Calculated properties

When a Ga atom (bonded to 4 O; 3.39 Å from the defect) at interstitial H (charge -1; as H on metal; nearest metals Zn at 1.9 Å, Ga at 2.0 Å, In at 2.1 Å, In at 3.1 Å and In at 3.1 Å) in amorphous In-Ga-Zn oxide (In:Ga:Zn = 10:1:1) is calculated with HSE06 on r2SCAN geometries (remark: such values missed their lab check; a learned potential made the glass; usually not the lowest form at this charge), the ⁷¹Ga quadrupole coupling constant (C_Q) is -20.1 MHz.
When a pair made of a substitutional Ga impurity at the Hf site and a substitutional W impurity at the Hf site (GaHf–WHf) in HZO in Pc, no. 7 (polar orthorhombic phase, Hf and Zr in alternate (001) planes, charge 0, spin 1/2, about C1 symmetry, nucleus: Ga with 6 O at 1.93 to 2.25 Å, part of the defect, 3.71 Å from the atom with the most spin) is calculated with PBEsol on HSE06 geometries, the e²qQ/h for ⁶⁹Ga is 9.17 MHz and the spin-up minus spin-down electron count in the atom's Voronoi cell is 0.000 electrons.
We ran HSE06 at r2SCAN's lattice on C on Si's site next to a vacancy of Si in 4H-SiC in P63mc (4H polytype, charge -2, Cs symmetry, local vibrational mode: the highest of 4 found about its light atoms, mostly of atoms other than the defect's C, in a phonon gap) (remark: its lab check passed, but had no case like this; the ground state's spin is unsure; further local modes may be missing) and found that its harmonic vibrational wavenumber is 729 cm-1.
When the homogeneous gas-phase protolytic reaction between Sn(CH₃)₂F₂ and HF producing Sn(CH₃)F₃ and CH₄ is calculated with PBE0-D3(BJ)//ωB97X-D3(BJ) (remark: the same calculation in ωB97M-V missed its lab check on activation energies), the ΔH‡ (298 K, singlet path, vs. separated reactants) is 88.0 kJ mol⁻¹.
We ran r2SCAN meta-GGA on a Zn atom (neighbours O at 1.92, 2.00 and 2.02 Å; H at 1.63 Å; nearest metal In at 3.05 Å; 1.63 Å from the defect) at an O vacancy holding one H (charge +1; as H on metal; the missing O was bonded to 3 In and 1 Zn; nearest metals In at 1.8 Å, Zn at 2.0 Å, In at 2.2 Å, Ga at 3.5 Å and Zn at 3.7 Å) in amorphous In-Ga-Zn oxide (In:Ga:Zn = 2:1:2) (remark: not checked against measurements; a learned potential made the glass; includes a lasting rearrangement of the glass; without the cell's charged background, about 0.2 eV higher per unit of positive charge; with the core hole its sign may differ) and found that its initial-state Zn 1s core-level shift (CLS) from the mean Zn binding energy in the defect-free film is 0.56 eV and its Zn 1s binding energy shift in the initial-state approximation, relative to the same atom without the defect is 0.39 eV.
We ran HSE06 ΔSCF on r2SCAN geometries on N on O's site next to Si on Y's site in cubic Y2O3 in Ia-3 (charge -2, on the Y site with 6 O at 2.25 to 2.33 Å, atom: Y with 5 O at 2.24 to 2.38 Å, 1 N at 2.40 Å and 1 Si at 2.89 Å, 2.4 Å from the defect) (remark: such values missed their lab check, which had only other elements) and found that its yttrium 3d core-electron binding energy minus its value at the same site in the defect-free lattice is -1.13 eV and its ΔEB(Y 3d) relative to the perfect-crystal Y site average is -1.16 eV.
We ran HSE06 on r2SCAN geometries on an In atom (bonded to 5 O; to 6 O without the defect; 2.58 Å from the defect) at an O vacancy holding one H (charge -1; as H on metal; the missing O was bonded to 4 In; nearest metals In at 2.2 Å, In at 2.3 Å, In at 2.5 Å, In at 2.6 Å and Ga at 3.5 Å) in amorphous indium gallium zinc oxide with an atomic ratio of In:Ga:Zn = 3:1:1 (remark: such values missed their lab check, which had only other elements; a learned potential made the glass; it may ionize in a larger cell; metals trap two of the electrons, and in HSE06 such forms are almost never as stable as charge +1) and found that its ¹¹⁵In C_Q is -192 MHz.
When a pair made of a substitutional Cd impurity at the Ga site and a F interstitial defect (Cd_Ga–Fᵢ) in wurtzite gallium(III) nitride in P6₃mc, no. 186 (charge -1, C1 but nearly Cs symmetry, local vibrational mode: the 5th highest of 8, mostly of atoms other than the defect's F, in a phonon gap) is calculated with r2SCAN meta-GGA (remark: its lab check passed, but had no case like this), the harmonic vibrational wavenumber is 489 cm-1 and the harmonic vibrational frequency with one ¹⁴N atom 2.34 Å from the defect's F replaced by ¹⁵N is 477 cm-1.
When a Zn atom (in HOZn; bonded to O, and to 2 O of the surface) of the adsorbed product of the step O-ZnEt* + OH → O-Zn(OH)* + Et (earlier: ZnEt2 binds at O-H and loses Et as C2H6) on hydroxylated wurtzite ZnO(0001), with 5.6 bridging OH per nm² (coverage 0.92 per nm²) is calculated with r2SCAN ΔSCF on r2SCAN+rVV10 geometries (remark: not checked against measurements; the slab has an unscreened polarization field; the product may have lower forms), the core-level Zn 2p3/2 binding-energy shift relative to Zn bonded to 2 C in gaseous ZnEt2 is -3.40 eV, the initial-state part of the Zn 2p3/2 shift (relative to Zn bonded to 2 C in gaseous ZnEt2) is -2.49 eV and the final-state (screening) part of the Zn 2p3/2 shift (relative to Zn bonded to 2 C in gaseous ZnEt2) is -0.91 eV.
When the aqueous ligand substitution [MoO(OH)₃(H₂O)] + C₃H₄O₄ → [MoO(C₃H₂O₄)(OH)(H₂O)₂] + H₂O (ligand, in any protonation state: malonate) is calculated with PBE0-D3(BJ)/SMD//B3LYP-D4 with no outer waters (remark: not checked against measurements, and ωB97M-V/SMD's mean absolute error on binding constants is 9.3 log units), the log K value for the reaction at 25 °C is 4.3.
When thermal ALD of IrSi on Si-terminated IrSi(011) (axes b < a < c) from IrCp(CO)2, then SiCl4, then H2 (doses: 10 Pa for 2 s then 100 Pa for 10 s then 100 Pa for 10 s, with 5 s purges) is calculated with a mean-field microkinetic model on r2SCAN+rVV10//rev-vdW-DF2 (worse than guessing on published processes) (remark: this model missed its lab check; growth from the precursor alone may be false; the precursor already loosens a ligand as it lands; the model has no sink for the precursor's carbon, so any that stays limits growth; no growth of IrSi; that may be false, as this functional puts deposition too far uphill), the net Ir GPC at 300 °C is 0.019 atoms/nm² and the net Si GPC at 300 °C is 0.018 atoms/nm².
When a Si atom (bonded to 3 H and N) of intact adsorbed SiH3(NMe2) on CoSi₂(111) without adsorbates, its outer trilayer consisting of one Co plane between two Si planes (adsorbed at an areal density of 0.91/nm²) is calculated with r2SCAN ΔSCF on r2SCAN+rVV10 geometries (remark: its lab check passed, but had no case like this; at best metastable, as a reacted form is lower), the Si 2p3/2 BE (vs. EF, one-point calibration to experiment) is 101.28 eV, the Si 2p3/2 BE shift from the substrate signal is 1.89 eV, the initial-state contribution to the Si 2p3/2 core-level shift relative to the substrate peak is 0.42 eV and the core-hole screening contribution to the Si 2p3/2 BE shift relative to the substrate signal is 1.47 eV.
When an O atom (neighbours Ga at 1.80 Å (which has 4 O), Zn at 1.88 Å (4 O), Zn at 2.03 Å (5 O); 2.35 Å from the defect) at interstitial H (charge -1; as H on metal; nearest metals Ga at 1.6 Å, Zn at 1.7 Å, Zn at 2.8 Å, Ga at 3.1 Å and Zn at 3.4 Å) in amorphous Ga-Zn oxide (Ga:Zn = 1:2) is calculated with r2SCAN meta-GGA (remark: not checked against measurements; a learned potential made the glass; usually not the lowest form at this charge; includes a lasting rearrangement of the glass; without the cell's charged background, about 0.2 eV higher per unit of positive charge; with the core hole its sign may differ), the initial-state O 1s core-level shift (CLS) from the mean O binding energy in the defect-free film is -0.59 eV and the O 1s binding energy shift in the initial-state approximation, relative to the same atom without the defect is -0.84 eV.
When the aqueous cleavage of the Si-N bond of Si(OH)3-N(CH3)SiH3 (a cluster model of SiCN) by F⁻ (3 further explicit waters, etchant at 1 mol/L, associative path) is calculated with ωB97M-V/C-PCM//B3LYP-D4 (remark: this method missed its lab check; the change with temperature is unreliable; ωB97M-V's Si-N barriers are far below those from measured etch rates), the log10(k_Eyring/s⁻¹) per bond at 80 °C with 1 mol/L etchant is 2.6.
We ran r2SCAN+rVV10 on a surface Ta atom (bonded to 10 Ta, and to N of the adsorbate; level with the adsorbate-free surface's top heavy atom; one of 3 alike) beside the adsorbed product of the step NH2* → NH* + H* (earlier: NH2 is adsorbed alone) on Ta(110) (clean surface) (adsorbed at an areal density of 0.81/nm²) (remark: the product may have lower forms) and found that its lower end of the Ta–Ta bond-length range is 2.79 Å, its longest Ta–Ta bond is 3.42 Å and its Ta–N bond length to the adsorbate is 2.07 Å.
We ran harmonic transition-state theory on r2SCAN+rVV10//rev-vdW-DF2 on the reaction SiH4* + Cl* → SiH3* + HCl* on Mo(321) precovered with 7.2 Cl per nm² (1.11 nm² cell) (remark: the same calculation in rev-vdW-DF2 missed its lab check on clean surfaces' barriers; the barrier may be far too high, as the path may not begin at the reactant's lowest pose; the layer rearranges into a higher form than its reference, and a lower one may exist; the path's real top is probably higher; a lower path, on which other bonds change too, may exist; only an estimate, as no saddle converged) and found that its log10 kb (s⁻¹ per site, unit coverages) at 300 °C is -11.8.